hexagonal silicon carbide (SiC) (P6_3mc), substitutional In on the Si site at the C core of the basal 90° Shockley partial dislocation, 4H polytype, Burgers vector 1/3⟨1-100⟩, line along ⟨11-20⟩, glide plane (0001), core structure: glide set, with the double-period reconstruction, one defect per 12.3 Å of line by dielectric-dependent r²SCAN hybrid on r²SCAN geometries (remark: the same calculation in r2SCAN missed its lab check in Si) => binding energy to the dislocation (positive if they attract, charge -1) 1.20 eV
hexagonal gallium(III) nitride (GaN) (P6_3mc), Mg_Ga at a perfect a-type screw dislocation in the basal plane, Burgers vector 1/3⟨11-20⟩, line along ⟨11-20⟩, core structure: shuffle set, in the middle of a six-membered ring, one defect per 12.7 Å of line by HSE06 on r²SCAN geometries (remark: the same calculation in r2SCAN missed its lab check in Si) => binding energy to the dislocation (positive if they attract, Fermi level 0.16 eV above the valence band) 0.97 eV, binding energy to the dislocation (positive if they attract, Fermi level 2.98 eV above the valence band) 0.71 eV
cubic gallium(III) arsenide (GaAs) (F-43m), vacant Ga site at the As-core 30° Shockley partial dislocation, Burgers vector 1/6⟨112⟩, line along ⟨110⟩, glide plane (111), core structure: glide set, with its core atoms paired along the line, one defect per 16.0 Å of line by dielectric-dependent r²SCAN hybrid on r²SCAN geometries (remark: the same calculation in r2SCAN missed its lab check in Si; includes the potential of a charged line, which depends on the cell) => binding energy to the dislocation (positive if they attract, charge -2) 1.22 eV
cubic tungsten (W) (Im-3m), B_i at the pure edge dislocation, b = (1/2)⟨111⟩,, dislocation with b = 1/2⟨111⟩ lying along ⟨112⟩ in the (110) slip plane, defect–image distance 7.7 Å along the line by RPBE on PBEsol geometries (remark: the same calculation in r2SCAN missed its lab check) => binding energy to the dislocation (positive if they attract) 2.64 eV
cubic molybdenum (Mo) (Im-3m), Mo-site Ni impurity at the mixed dislocation (b = 1/2⟨111⟩, character angle 71°), dislocation with b = 1/2⟨111⟩ lying along ⟨111⟩ in the (110) slip plane, defect–image distance 8.1 Å along the line by DFT (PBEsol) (remark: the same calculation in r2SCAN missed its lab check in other metals) => binding energy to the dislocation (positive if they attract) 1.35 eV
cubic copper (Cu) (Fm-3m), substitutional Hf on the Cu site at the 1/2⟨110⟩ 60° dislocation, dislocation with b = 1/2⟨110⟩ lying along ⟨110⟩ in the (111) slip plane, defect–image distance 7.6 Å along the line by RPBE on PBEsol geometries (remark: the same calculation in r2SCAN missed its lab check) => binding energy to the dislocation (positive if they attract) 0.38 eV
hexagonal aluminum nitride (AlN) (P6_3mc), In substituting for Al at a c-type threading screw dislocation (TSD), b = [0001], line direction [0001], lowest-energy core found, one defect every 10.0 Å along the line by dielectric-dependent r²SCAN hybrid on r²SCAN geometries (remark: the same calculation in r2SCAN missed its lab check in Si) => binding energy to the dislocation (positive if they attract, charge 0) 2.12 eV
hexagonal ruthenium metal (Ru) (P6_3/mmc), Al_Ru at the prismatic ⟨a⟩ edge dislocation, Burgers vector b = 1/3⟨11-20⟩, dislocation line ∥ [0001], glide plane (1-100), defect spacing along the line 8.5 Å by DFT (PBEsol) (remark: the same calculation in r2SCAN missed its lab check in other metals) => binding energy to the dislocation (positive if they attract) 1.10 eV
Si (Fd-3m), Rh on Si's site at the 90° Shockley partial, Burgers vector 1/6⟨112⟩, line along ⟨110⟩, glide plane (111), core structure: glide set, with the double-period reconstruction, one defect per 15.4 Å of line by HSE06 on r²SCAN geometries (remark: the same calculation in r2SCAN missed its lab check) => binding energy to the dislocation (positive if they attract, Fermi level 0.09 eV above the valence band) 0.23 eV, binding energy to the dislocation (positive if they attract, Fermi level 0.97 eV above the valence band) 1.31 eV
cubic metallic rhodium (Rh) (Fm-3m), substitutional Zn on the Rh site at the 1/2⟨110⟩ 60° dislocation, dislocation with b = 1/2⟨110⟩ lying along ⟨110⟩ in the (111) slip plane, defect–image distance 8.0 Å along the line by DFT (PBEsol) (remark: the same calculation in r2SCAN missed its lab check in other metals) => binding energy to the dislocation (positive if they attract) 0.31 eV
Pt (Fm-3m), Zn on Pt's site at the 1/2⟨110⟩ 60° dislocation, Burgers vector 1/2⟨110⟩, line along ⟨110⟩, glide plane (111), one defect per 8.3 Å of line by r²SCAN on PBEsol geometries (remark: this method missed its lab check in other metals; only the best place tried, as it's hardly bound or is repelled) => binding energy to the dislocation (positive if they attract) -0.02 eV
cubic iridium (Ir) (Fm-3m), B interstitial at the (1/2)⟨110⟩ dislocation of 60° character, dislocation with b = 1/2⟨110⟩ lying along ⟨110⟩ in the (111) slip plane, defect–image distance 8.1 Å along the line by r²SCAN on PBEsol geometries (remark: this method missed its lab check in other metals) => binding energy to the dislocation (positive if they attract) 1.29 eV
cubic iron (Fe) (Im-3m), Si solute substituting for Fe at the screw dislocation with Burgers vector 1/2⟨111⟩, 1/2⟨111⟩ dislocation, line along ⟨111⟩, one defect every 7.4 Å along the dislocation by RPBE (remark: the same calculation in r2SCAN missed its lab check; functionals differ widely in iron; may be wrong, to judge by measurements) => binding energy to the dislocation (positive if they attract) 0.10 eV
GaP (F-43m), Sn on Ga's site at the Ga core of the Lomer edge dislocation, Burgers vector 1/2⟨110⟩, line along ⟨110⟩, glide plane (001), core structure: 5/7 ring, one defect per 15.4 Å of line by HSE06 on r²SCAN geometries (remark: the same calculation in r2SCAN missed its lab check in Si; includes the potential of a charged line, which depends on the cell; the crystal between the cell's cores is strongly sheared) => binding energy to the dislocation (positive if they attract, Fermi level 0.5 eV above the valence band) 0.96 eV, binding energy to the dislocation (positive if they attract, Fermi level 1.59 eV above the valence band) 0.96 eV